Simulation summary

[PBEsol] cubic Co in Fm-3m, neutral N interstitial (N(i)), 27-atom cell, from the pure elements: E_f = -0.11 eV
[PBE+D3(BJ)] hexagonal MoTaSe4 in P-6m2, neutral vacant Ta site (VTa), 24-atom cell, from the pure elements: E_f = 3.99 eV
[PBEsol] antiperovskite TlY3C, neutral vacant C site (VC), 40-atom cell, from the pure elements: E_f = 1.33 eV
[r2SCAN] monoclinic AlGa4Sb5 in Cm, neutral vacant Sb site (VSb) (site 5 of 5), 30-atom cell, from the pure elements (remark: doubtful: it includes the strain energy of another functional's geometry): E_f = 3.92 eV